Calculations on CrNb15C16 in Im-3m with DFT (r2SCAN) yield a net magnetic moment of 0.0 μB per atom.

With DFT (r2SCAN), we obtain for Hf3SiN in Cmcm a net magnetic moment of 0.0 μB per atom.

With DFT (r2SCAN), we obtain for Hf2ZrNbMoC5 in P63mc a net magnetic moment of 0.0 μB per atom.

Calculations on Al2Ni3Mg3 in P4/mmm with DFT (r2SCAN) yield a net magnetic moment of 0.0 μB per atom.

Calculations on Al4Lu in Imma with DFT (r2SCAN) yield a net magnetic moment of 0.0 μB per atom.

Calculations on stannite Ag2CdGeSe4 in I-42m with DFT (PBEsol) yield a net magnetic moment of 0.0 μB per atom.

With hybrid DFT (HSE06), we obtain for Sc2AgLiSe2S2 in R-3m a net magnetic moment of 0.0 μB per atom.

With DFT (r2SCAN), we obtain for IrBa4O7 in C2 a net magnetic moment of 0.0 μB per atom.

Calculations on ZnCo4Fe3 in I41/amd with DFT (r2SCAN) yield a net magnetic moment of 1.8 μB per atom.

With r2SCAN+rVV10, we obtain for Ge in C2/m a net magnetic moment of 0.0 μB per atom.

With DFT (r2SCAN), we obtain for Al2ZnW in I4/mmm a net magnetic moment of 0.0 μB per atom.

With DFT (PBEsol), we obtain for Hf3AgB4Bi2 in P-6m2 a net magnetic moment of 0.0 μB per atom.

Calculations on CoNi3La8O16 in C2/m with r2SCAN+U (remark: the magnetic order is undecided) yield a net magnetic moment of 0.0 μB per atom.

With DFT (r2SCAN), we obtain for SnMgY in I4/mmm a net magnetic moment of 0.0 μB per atom.

With hybrid DFT (HSE06), we obtain for Bi7SnSi5O24As in P1 a net magnetic moment of 0.0 μB per atom.

With r2SCAN+rVV10, we obtain for CsAgZrS3 in Cmcm a net magnetic moment of 0.0 μB per atom.

With DFT (r2SCAN), we obtain for YB3O6 in P1 a net magnetic moment of 0.0 μB per atom.

With DFT (r2SCAN), we obtain for Hf2C in Fd-3m a net magnetic moment of 0.0 μB per atom.

With r2SCAN+rVV10, we obtain for GdI3 in R-3 a net magnetic moment of 0.0 μB per atom.

Calculations on TiHgO3 in R-3 with DFT (r2SCAN) yield a net magnetic moment of 0.0 μB per atom.

With hybrid DFT (HSE06), we obtain for Mg3B2N4 in I213 a net magnetic moment of 0.0 μB per atom.

With r2SCAN+U, we obtain for orthorhombic VSmO3 (remark: 4f moments left out) a net magnetic moment of 0.0 μB per atom.

With DFT (r2SCAN), we obtain for K5V2O12 in P1 (remark: the magnetic order is undecided) a net magnetic moment of 0.2 μB per atom.

With r2SCAN+U, we obtain for Mo3K7O13 in Cmc21 (remark: the magnetic order is undecided) a net magnetic moment of 0.0 μB per atom.

Calculations on Cu49Ni2Ge6 in R-3 with DFT (r2SCAN) yield a net magnetic moment of 0.0 μB per atom.

With DFT (r2SCAN), we obtain for Co5Ge in C2/m a net magnetic moment of 1.4 μB per atom.

With r2SCAN+rVV10, we obtain for GdIn15Ge8Te48 in P1 (remark: the magnetic order is undecided) a net magnetic moment of 0.1 μB per atom.

Calculations on Al2NiCa in Cmcm with r2SCAN+rVV10 yield a net magnetic moment of 0.0 μB per atom.

Calculations on Sc2TaC2H2 in R-3m with DFT (r2SCAN) yield a net magnetic moment of 0.0 μB per atom.

With r2SCAN+rVV10, we obtain for AlGaCaTe4 in I-4 a net magnetic moment of 0.0 μB per atom.

With r2SCAN+rVV10, we obtain for In9Mg in P-6m2 a net magnetic moment of 0.0 μB per atom.

Calculations on MnW7O24 in P-1 with r2SCAN+U (remark: the magnetic order is undecided) yield a net magnetic moment of 0.0 μB per atom.